crystal; case; functional; remark; result
water attack on the SiN_x model cluster Si(NH₂)F₂-NHSiH₃ in the aqueous phase with rupture of the Si–N bond; +3 explicit H2O, pure H2O, associative; ωB97M-V/C-PCM//B3LYP-D4; this method missed its lab check; "Gibbs energy of the fourth transition state relative to the separated reactants (Si-O forms, 25 °C) 13.7 kJ/mol; Gibbs energy of the fourth intermediate relative to the separated reactants (adduct, 25 °C) 3.6 kJ/mol; Gibbs energy of the fifth transition state relative to the separated reactants (2 H transfers, 25 °C) 27.4 kJ/mol; Gibbs energy of the fifth intermediate relative to the separated reactants (adduct, 25 °C) -42.2 kJ/mol; Gibbs energy of the sixth transition state relative to the separated reactants (Si-N breaks, 25 °C) -21.8 kJ/mol; Gibbs energy of the product complex relative to the separated reactants (25 °C) -54.6 kJ/mol"
H₃PO₄-aided reaction of Si(NH₂)₃-NHSi(NH₂)₃ (SiN cluster model) with liquid water to break the Si-N bond; 3 extra explicit H2O, [etchant] = 1 M, associative pathway; LC-ωPBE-D3(BJ)/SMD//B3LYP-D4; this method missed its lab check; "Gibbs energy of the fourth transition state relative to the separated reactants (Si-N breaks, 25 °C) -46.4 kJ/mol; Gibbs energy of the product complex relative to the separated reactants (25 °C) -123.8 kJ/mol"
Si–O bond cleavage in SiF₃-OSiH₃ (a cluster model of SiO₂) by HF in aqueous solution; 3 extra explicit H2O, [etchant] = 1 M, associative pathway; r²SCAN-D4/SMD//B3LYP-D4; this method missed its lab check; "Gibbs energy of the fourth transition state relative to the separated reactants (Si-O breaks and H transfer, 25 °C) 21.6 kJ/mol; Gibbs energy of the product complex relative to the separated reactants (25 °C) -3.2 kJ/mol"
hydrolytic Si–N scission by the acid H₃O⁺(aq) in a Si(NH₂)₂F-NHSiH₃ cluster representing silicon nitride; 6 extra explicit H2O, [etchant] = 1 M, associative pathway; ωB97M-V/SMD//B3LYP-D4; this method missed its lab check; "Gibbs energy of the fourth transition state relative to the separated reactants (Si-O forms, 25 °C) -43.7 kJ/mol; Gibbs energy of the fourth intermediate relative to the separated reactants (adduct, 25 °C) -64.0 kJ/mol; Gibbs energy of the fifth intermediate relative to the separated reactants (adduct, 25 °C) -39.8 kJ/mol; Gibbs energy of the sixth transition state relative to the separated reactants (2 H transfers, 25 °C) -32.6 kJ/mol; Gibbs energy of the sixth intermediate relative to the separated reactants (adduct, 25 °C) -95.8 kJ/mol; Gibbs energy of the seventh transition state relative to the separated reactants (Si-N breaks, 25 °C) -76.7 kJ/mol"